Computed values

According to r2SCAN, RuSn4 (110) [Ccce, No. 68] (5.5 Å thick layer) (remark: doubtful: the reference from which the result counts may be unsound) has a surface energy of 0.63 J/m².

According to PBEsol, Se at the N position (site 1 of 6) in HfZr4TiN6 [P3m1, No. 156] (1 out of 18) has a substitution energy of 3.43 eV.

According to r2SCAN, Pb2HgS3 [C2/m] has a volume of 25.8 Å³ per atom.

At the LDA level, a neutral Se vacancy (site 2 of 3) in Ta2PdSe6 [C2/m] (27-atom cell) shows a density of states within about 0.4 eV of the Fermi level of 0.235 states/eV per atom.

At the HSE06 level, ZnBr2 (110) [I-42d, No. 122] (6.1 Å thick layer) shows an electron affinity of 3.34 eV.

According to r2SCAN, ScZrIr2 [P4/mmm, No. 123] has a density of 12.56 g/cm³, a mean distance to the nearest neighbour of 2.821 Å and a mean distance from Zr to its 14 nearest neighbours of 3.015 Å.

At the r2SCAN-L level, Sn substituting for Ti in D022 TiAl3 [I4/mmm] (1 in 9) (remark: doubtful: it includes the strain energy of another functional's geometry) shows a substitution energy of 3.48 eV.

According to PBEsol, Ca2Pd6Sb [C2/m, No. 12] has a density of states within about 0.4 eV of the Fermi level of 0.465 states/eV per atom.

At the PET-OMat-S (machine-learned potential) level, a neutral Ni interstitial in KNiRhCl6 [P312] (27-atom cell, from the pure elements) shows a formation energy of 1.68 eV.

At the HSE06 level, Zr5TaRu8Al2 [P2/m] shows a density of states within about 0.4 eV of the Fermi level of 0.199 states/eV per atom.

At the HSE06 level, Cd at the Sn position in A15 Ta3Sn (with 25% cadmium) shows a density of states within about 0.4 eV of the Fermi level of 0.894 states/eV per atom.

At the PBEsol level, ordered Ga0.5Al0.5P (11-20) [R-3m, No. 166] (7.7 Å thick layer) shows a surface energy of 0.95 J/m².

According to PBEsol, neutral interstitial O in RbCuCl3 [I4/mmm, No. 139] (calculated in a cell of 30 atoms) has a theoretical widest gap near the Fermi level of 2.240 eV and a theoretical gap between filled and empty levels of 0.000 eV.

According to PBEsol+D3(BJ), S at the P position (site 6 of 6) in InGa3Al2P6 [Pmm2, No. 25] (with 16.7% sulfur) has a theoretical widest gap near the Fermi level of 1.112 eV and a theoretical gap between filled and empty levels of 0.000 eV.

At the GW (G₀W₀@PBE) level, an ultrathin sheet of NbSe2Cl2 [P-1, No. 2] (1 ML) shows a theoretical smallest direct gap of 2.735 eV.

At the PBEsol level, CsKAcBiTe4 [P2/m] shows a transverse speed of sound in a polycrystal of 1.510 km/s and an elastic Debye temperature of 145.5 K.

According to r2SCAN+D3(BJ)-ATM, TaNbWVS8 [Pmm2, No. 25] (remark: doubtful) has a magnetic moment of 0.19 μB per atom.

According to PET-OMat-S (machine-learned potential), a neutral W-on-Te antisite defect (site 2 of 2) in W2MoSe2Te4 [P-6m2, No. 187] (36-site supercell, all Δμ = 0 relative to the elemental phases) (remark: doubtful: it includes the strain energy of another functional's geometry) has a formation energy of 4.38 eV.

According to LDA, Ti4V3C2N5 [P-1, No. 2] has a density of states within about 0.4 eV of the Fermi level of 0.489 states/eV per atom.

According to r2SCAN+SOC, In at the Ga position in YCoGa [P31m, No. 157] (1 out of 9) (remark: doubtful: the cells may differ in a second way, such as a distortion that only some of them made, so their differences needn't come from the stated change) has a density of states within about 0.4 eV of the Fermi level of 0.792 states/eV per atom.

At the PBEsol level, Zr4AuIn3 [P4/mmm, No. 123] shows a density of states within about 0.2 eV of the Fermi level of 0.687 states/eV per atom, a shear modulus (Hill average) of 53.97 GPa, a Young's modulus (Hill average) of 139.5 GPa, an elastic constant C11 of 167.2 GPa, an elastic constant C12 of 73.82 GPa and an elastic constant C13 of 90.71 GPa.

At the PBEsol level, Ag at the Pb position (site 2 of 2) in Pb3CdTe4 [Cmmm, No. 65] (1 out of 12) shows a substitution energy of 1.34 eV.

According to PBEsol, the (11-20) surface of WAlN2 [P3m1] (7.5 Å film) has a surface energy of 1.84 J/m².

According to r2SCAN+D3(BJ), an ultrathin sheet of LaI3 [Cmcm, No. 63] (2 monolayers) has a cleavage energy of 0.24 J/m².

According to r2SCAN, a neutral Ni vacancy (site 3 of 4) in Ni9ZnGa2 [P4/mmm, No. 123] (48-site supercell, all Δμ = 0 relative to the elemental phases) has a formation energy of 1.39 eV.

According to r2SCAN+D3(BJ)-ATM+SOC, LaRhAgGa2 (100) [P4/nmm, No. 129] (4.3 Å thick layer) (remark: doubtful: it includes the strain energy of another functional's geometry) has a surface energy of 1.26 J/m².

At the PET-MAD-S 1.6+D3(BJ) (machine-learned potential) level, LaYCu2S2Te2 [Pc, No. 7] shows a volume of 22.3 Å³ per atom.

At the r2SCAN level, La8Bi2AsP3Te2 [C2/m, No. 12] shows a mean distance from As to its 6 nearest neighbours of 3.084 Å and a mean distance from P to its 6 nearest neighbours of 3.046 Å.

At the LDA level, a neutral Cu-on-In antisite defect in Au4Cu3In [C2/m, No. 12] (32-site supercell, all Δμ = 0 relative to the elemental phases) (remark: doubtful: it includes the strain energy of another functional's geometry) shows a formation energy of 0.97 eV.

At the SCAN+rVV10 level, Sc2Pt4Zn3 [C2/m, No. 12] (remark: doubtful: it includes the strain energy of another functional's geometry) shows a formation energy of -0.98 eV per atom.

At the PBEsol level, Na2OsRuF12 [C2, No. 5] shows a theoretical band gap of 0.45 eV.

At the PBEsol level, Sr3SiO (100) [Pnma, No. 62] (14.1 Å thick layer) shows a surface energy of 0.63 J/m².